{"formula": "RbKAgI3", "sg": "P21/m", "xc": "r2SCAN+rVV10", "average net Bader charge per Rb atom [e]": 0.83, "average net Bader charge per K atom [e]": 0.82, "average net Bader charge per Ag atom [e]": 0.30, "average net Bader charge per I atom [e]": -0.65}
{"formula": "Ti6FeGe2", "sg": "#189", "xc": "r2SCAN meta-GGA", "ρλ along the worst axis [×10⁻¹⁶ Ω m²]": 29.0}
{"formula": "Pd2InSb", "sg": "#14", "xc": "r2SCAN meta-GGA", "average volume per atom [Å³/atom]": 19.6}
{"formula": "Nb6CoAs2", "sg": "P-62m", "xc": "r2SCAN meta-GGA", "first-neighbor distance r(Nb–Co) [angstrom]": 2.46, "first-neighbor distance r(Nb–As) [angstrom]": 2.70}
{"formula": "Sr8GaGe2", "sg": "C2/m", "xc": "r2SCAN meta-GGA", "partial DOS of Sr 4d states at EF per eV and Sr atom": 0.35, "partial DOS of Ga 4s states at EF per eV and Ga atom": 0.024, "partial DOS of Ga 4p states at EF per eV and Ga atom": 0.28, "partial DOS of Ge 4s states at EF per eV and Ge atom": 0.014, "partial DOS of Ge 4p states at EF per eV and Ge atom": 0.11}
{"formula": "TiFe4Au", "sg": "#216", "xc": "r2SCAN meta-GGA", "absolute local spin moment on Ti including SOC [μ_B]": 1.16, "absolute local spin moment on Fe including SOC [μ_B]": 2.71, "net spin moment with SOC [μB per formula unit]": 9.08}
{"formula": "BaRu2Ge2", "sg": "#139", "xc": "r2SCAN meta-GGA", "plasma frequency [eV]": 2.85, "rms Fermi velocity ⟨v_F²⟩^(1/2) [×10⁵ m/s]": 4.30, "ρ0λ product [×10⁻¹⁶ Ω m²]": 27.5, "minimum plasma energy ħω_p [eV]": 2.52, "maximum plasma frequency [eV]": 3.00, "resistivity scaling figure of merit ρλ for the best axis [×10⁻¹⁶ Ω m²]": 25.5}
{"formula": "PtSn2", "sg": "Pnnm", "xc": "r2SCAN meta-GGA", "calculated band gap [eV]": 0.00}
{"formula": "LaMg6Ag2", "sg": "#123", "xc": "r2SCAN meta-GGA", "average net Bader charge per La atom [e]": 1.50, "average net Bader charge per Mg atom [e]": 0.52, "average net Bader charge per Ag atom [e]": -2.31}
{"formula": "Cr2PaIO8", "sg": "#65", "xc": "r2SCAN shifted to the HSE06 gap", "refractive index n (λ → ∞)": 2.46, "electronic contribution to the dielectric constant": 6.04, "n(589 nm)": 2.61, "long-wavelength refractive-index anisotropy": 0.219, "birefringence at 589 nm": 0.295, "Vd": 11}
{"formula": "Ag3CoPd3O8", "sg": "#12", "xc": "r2SCAN+U", "plasma frequency [eV]": 2.31, "rms Fermi velocity ⟨v_F²⟩^(1/2) [×10⁵ m/s]": 3.51, "ρ0λ product [×10⁻¹⁶ Ω m²]": 34.1, "minimum plasma energy ħω_p [eV]": 1.59, "maximum plasma frequency [eV]": 2.95, "resistivity scaling figure of merit ρλ for the best axis [×10⁻¹⁶ Ω m²]": 22.3}
{"formula": "CrPd2Ag", "sg": "#123", "xc": "r2SCAN meta-GGA", "average net Bader charge per Cr atom [e]": 0.94, "average net Bader charge per Pd atom [e]": -0.43, "average net Bader charge per Ag atom [e]": -0.08}
{"formula": "CsSmMnSe3", "sg": "#63", "xc": "r2SCAN+rVV10", "average Bader volume of Cs [Å^3]": 38.2, "average Bader volume of Sm [Å^3]": 18.4, "average Bader volume of Mn [Å^3]": 14.5, "average Bader volume of Se [Å^3]": 38.4}
{"formula": "La8Ni2Ir", "sg": "#12", "xc": "r2SCAN meta-GGA", "heat of formation [eV per atom]": -0.27}
{"formula": "Sc5Cu4Au", "sg": "#123", "xc": "r2SCAN meta-GGA", "R at λ = 450 nm [%]": 28, "R at λ = 550 nm [%]": 36, "R at λ = 633 nm [%]": 49, "R at λ = 650 nm [%]": 51}
{"formula": "Ba2PtAu6Zn", "sg": "C2/m", "xc": "r2SCAN meta-GGA", "first-neighbor distance r(Au–Zn) [angstrom]": 2.58, "first-neighbor distance r(Pt–Au) [angstrom]": 2.70, "first-neighbor distance r(Ba–Au) [angstrom]": 3.25}